At the HSE06 level, a Si atom (bonded to 1 N at 1.76 Å and 3 Si at 2.35 to 2.52 Å; 1.2 Å into the Si from the interface) in a stack of model of the nitrided Si(001)–SiO2 interface (remark: one small model of the interface) shows a ground-state Si partial charge from intrinsic atomic orbitals of 0.41 e.